{"formula": "amorphous SiO2 with 4.1 OH/nm²", "case": "methanesulfonic acid adsorbed, 1.45 nm² cell", "xc": "optB88-vdW//r2SCAN+rVV10", "remark": "not checked against measurements; one patch of a glass that a learned potential made; the slab has a lower form", "E_ads of the molecule (negative = bound) [eV]": -1.35}
{"formula": "pristine Ru(0001)", "case": "tricarbonyl(trimethylenemethane)ruthenium adsorbed on a full inhibitor layer of butylamine (bound by BuNH2 → C4H10N* + ½ H2; 2.5 per nm²), 1.57 nm² cell", "xc": "optB88-vdW//r2SCAN+rVV10", "remark": "not checked against measurements; it binds more strongly between the inhibitors", "E_ads of the molecule (negative = bound) [eV]": -0.81}
{"formula": "a-Si3N4 surface bearing 4.3 NH2 groups and 4.3 NH groups per nm²", "case": "dimethylbis(methylcyclopentadienyl)hafnium adsorbed on a full inhibitor layer of acetylacetone (enol) (bound by Hacac + NH2* → C5H7O2* + NH3; 3.4 per nm²), less one molecule per cell,, 1.16 nm² cell", "xc": "ωB97M-V//r2SCAN+rVV10", "remark": "not checked against measurements; one patch of a glass that a learned potential made; the slab has a lower form", "E_ads of the molecule (negative = bound) [eV]": -1.05}
{"formula": "pristine W(110)", "case": "triethylaluminium adsorbed on a full inhibitor layer of aniline (bound by aniline → C6H6N* + ½ H2; 2.0 per nm²), 1.48 nm² cell", "xc": "r2SCAN+rVV10", "remark": "not checked against measurements; the inhibitors move aside, over an unknown barrier", "E_ads of the molecule (negative = bound) [eV]": -2.08}
{"formula": "amorphous Al2O3 with 7.2 OH/nm²", "case": "Mo(CO)6 adsorbed on a full inhibitor layer of benzenethiol (bound by PhSH + OH* → C6H5S* + H2O; 2.7 per nm²), less one molecule per cell,, 1.11 nm² cell", "xc": "optB88-vdW//r2SCAN+rVV10", "remark": "not checked against measurements; a better pose may have been missed; one patch of a glass that a learned potential made; the slab has a lower form", "E_ads of the molecule (negative = bound) [eV]": -0.82}
{"formula": "pristine Cu(111)", "case": "RuO4 adsorbed on a full inhibitor layer of butanoic acid (bound by nPrCOOH → C4H7O2* + ½ H2; 6.1 per nm²), 1.48 nm² cell", "xc": "rev-vdW-DF2//r2SCAN+rVV10", "remark": "not checked against measurements; it binds more strongly between the inhibitors; the adsorbed precursor is ionized, so this holds only at about one per cell", "E_ads of the molecule (negative = bound) [eV]": -0.55}
{"formula": "clean TiN(100) surface", "case": "MoO2Cl2 adsorbed on a full inhibitor layer of 1,2,4-triazole (bound by triazole → C2H2N3* + ½ H2; 5.6 per nm²), 1.78 nm² cell", "xc": "r2SCAN+rVV10", "remark": "not checked against measurements", "E_ads of the molecule (negative = bound) [eV]": -0.99}
{"formula": "amorphous HfO2 with 6.7 OH/nm²", "case": "H2O adsorbed on a full inhibitor layer of butanethiol (bound by BuSH + OH* → C4H9S* + H2O; 3.3 per nm²), 1.19 nm² cell", "xc": "HSE06-D3(BJ)//r2SCAN+rVV10", "remark": "r2SCAN+rVV10 missed its lab check on layers' densities and losses; one patch of a glass that a learned potential made", "E_ads of the molecule (negative = bound) [eV]": -0.55}